First-principles data

compound; symmetry; case; method; remark; result
CuAuSn; F-43m; (110) surface, 4.3 Å film; HSE06 hybrid DFT; -; work function 4.23 eV
W2Mo3S6Se4; Cm; nanosheet, 1 ML; rVV10; -; cleavage energy 0.46 J/m²
ScCuOS(11-20) surface; R-3m; 9.0-Å-thick slab; BEEF-vdW; -; electron affinity 4.10 eV
In4AlN5; I-4m2; (100) surface, 5.1 Å film; HSE06 hybrid DFT; doubtful: the cells may differ in a second way, such as a distortion that only some of them made, so their differences needn't come from the stated change; surface energy 1.66 J/m²
In8Te3Se4S; P3m1; Se-site Bi (BiSe) (site 3 of 4), 1 of 12 replaced; r²SCAN+D3(BJ)-ATM; doubtful: the moment doesn't fit the electron count, so bands are partly filled on this k-mesh; "computed widest gap near the Fermi level 0.404 eV; computed gap between filled and empty levels 0.000 eV"
PbCdSn3Te5; Cm; -; PET-OMat-S (machine-learned potential); -; volume 32.6 Å³ per atom
CoAsO4; C2/m; sheet, 2 layers; HSE06+D3; -; "mean distance to the nearest neighbour 1.837 Å; height between the outermost atoms 6.615 Å; mean spacing of the layers 4.669 Å"
ScNbSi; P4/nmm; (100) surface, 9.6 Å film; optB86b-vdW; -; work function 3.91 eV
NbNi2; -; (001)-oriented slab, ~11 Å thick, indexed on the ordered crystal's axes, outermost Nb replaced by W; HSE06 hybrid DFT; -; computed band gap 0.00 eV
Sc2CoAl4Ge2; I4/mmm; -; r2SCAN meta-GGA; -; computed band gap 0.00 eV
H2CuFe2As2O10; P-1; neutral O vacancy (VO) (next to 1 As and 1 Fe), supercell of 34 atoms; HSE06 hybrid DFT; "not the ground state; doubtful"; "computed widest gap near the Fermi level 2.216 eV; computed gap between filled and empty levels 2.216 eV; net spin moment of the cell 18 μB; largest spin moment on one atom 4.263 μB"
ScRuRh2B; P4/mmm; neutral H interstitial (H_i), 30-atom simulation cell, with respect to the elemental phases; r²SCAN+rVV10; -; formation energy -0.54 eV
VTaCSe2; P3m1; -; rVV10; -; "elastic constant C33 71.69 GPa; elastic constant C44 17.23 GPa; Poisson's ratio (Hill average) 0.242"
IrNiO4; I41md; O-site S (SO) (next to 2 Ir and 1 Ni), 1 of 16 replaced; r²SCAN+rVV10; -; "density of states within about 0.4 eV of the Fermi level 0.435 states/eV per atom; spin polarisation near the Fermi level 15.48 %; net spin moment of the cell 4.57 μB; largest spin moment on one atom 1.334 μB"
Mg2Cd3Se2Te3(010) surface; Imm2; 8.9-Å-thick slab; mBEEF; doubtful: it includes the strain energy of another functional's geometry; surface energy 0.30 J/m²
Y5Ag2In; I4/mcm; -; r2SCAN meta-GGA; -; "lattice constant a 8.037 Å; lattice constant c 13.50 Å"